We ran RPBE//r²SCAN+rVV10 on the reaction O-H* + O-Al(NMe2)2* → (O)2Al(NMe2)* + HNMe2 (later ligand exchange; following O-H* + Al(NMe2)3 → O-Al(NMe2)2* + HNMe2; the grafted Al is bonded to one O and one OH of the surface) on hydroxylated α-Al2O3(0001) surface bearing 15.3 bridging OH per nm² (calculated in a cell of 1.37 square nanometers) (remark: r2SCAN+rVV10 missed its lab check on barriers; the path ends above the lowest product, and the step's own rise may be far lower) and found that its overall energy barrier including desorption (largest rise from any state to a subsequent one) is 0.29 eV. When out-diffusion of fluorine at the (110) face of rhodium (1.6 F/nm², most stable site at 2.15–4.3 Å depth → most stable site at depth ≤ 2.15 Å) is calculated with RPBE on rescaled rev-vdW-DF2 geometries (remark: not checked against measurements), the ZPE-uncorrected overall barrier is 0.03 eV.